DFT results

TiN (100), bare, TiCl4 adsorbed on a full inhibitor layer of aniline (bound by aniline → C6H6N* + ½ H2; 4.5 per nm²), less one molecule per cell,, 1.78 nm² cell, gas at 10 Pa by transition-state theory on optB88-vdW//r2SCAN+rVV10 (remark: not checked against measurements; with estimated vibrations) → base-10 logarithm of the equilibrium fractional coverage of the intact adsorbate at 250 °C, without reactions 0.0
a-Si3N4 surface bearing 4.3 NH2 groups and 4.3 NH groups per nm², MoCl5 adsorbed on a full inhibitor layer of butylamine (bound by BuNH2 → C4H11N*; 1.7 per nm²), 1.16 nm² cell, gas at 10 Pa by transition-state theory on rev-vdW-DF2//r2SCAN+rVV10 (remark: not checked against measurements; one patch of a glass that a learned potential made; the slab has a lower form; with estimated vibrations) → base-10 logarithm of the equilibrium fractional coverage of the intact adsorbate at 400 °C, without reactions -0.6
amorphous Al2O3 with 7.2 OH/nm², tetrakis(dimethylamido)hafnium adsorbed on a full inhibitor layer of aniline (bound by aniline + OH* → C6H6N* + H2O; 4.5 per nm²), less one molecule per cell,, 1.11 nm² cell, gas at 10 Pa by transition-state theory on ωB97M-V//r2SCAN+rVV10 (remark: not checked against measurements; one patch of a glass that a learned potential made; the slab has a lower form; with estimated vibrations) → base-10 logarithm of the equilibrium fractional coverage of the intact adsorbate at 250 °C, without reactions -8.0
bare Cu(111), RuO4 adsorbed on a full inhibitor layer of hexanethiol (bound by HexSH → C6H13S* + ½ H2; 6.1 per nm²), less one molecule per cell,, 1.48 nm² cell, gas at 10 Pa by transition-state theory on rev-vdW-DF2//r2SCAN+rVV10 (remark: not checked against measurements; with estimated vibrations) → base-10 logarithm of the equilibrium fractional coverage of the intact adsorbate at 250 °C, without reactions 0.0
amorphous SiO2 with 4.1 OH/nm², HfCl4 adsorbed on a full inhibitor layer of trimethoxy(phenyl)silane (bound by SiPh(OMe)3 + H* → SiC8H11O2* + CH4O; 2.1 per nm²), 1.45 nm² cell, gas at 10 Pa by transition-state theory on optB88-vdW//r2SCAN+rVV10 (remark: not checked against measurements; one patch of a glass that a learned potential made; the slab has a lower form; with estimated vibrations) → base-10 logarithm of the equilibrium fractional coverage of the intact adsorbate at 250 °C, without reactions -1.3
bare (110) face of molybdenum, Mo(CO)6 adsorbed on a full inhibitor layer of trimethoxy(phenyl)silane (bound by SiPh(OMe)3 → SiC9H13O3* + ½ H2; 1.3 per nm²), 1.54 nm² cell, gas at 10 Pa by transition-state theory on r2SCAN+rVV10 (remark: not checked against measurements; with estimated vibrations) → base-10 logarithm of the equilibrium fractional coverage of the intact adsorbate at 250 °C, without reactions -8.3
amorphous HfO2 with 6.7 OH/nm², ethanol adsorbed, 1.19 nm² cell, gas at 10 Pa by transition-state theory on ωB97M-V//r2SCAN+rVV10 (remark: not checked against measurements; one patch of a glass that a learned potential made) → base-10 logarithm of the equilibrium fractional coverage of the intact adsorbate at 250 °C, without reactions -2.4
bare W(110), dichlorobis(cyclopentadienyl)hafnium adsorbed on a full inhibitor layer of acetic acid (bound by AcOH → C2H3O2* + ½ H2; 7.4 per nm²), 1.48 nm² cell, gas at 10 Pa by transition-state theory on r2SCAN+rVV10 (remark: not checked against measurements; with estimated vibrations) → base-10 logarithm of the equilibrium fractional coverage of the intact adsorbate at 250 °C, without reactions -9.4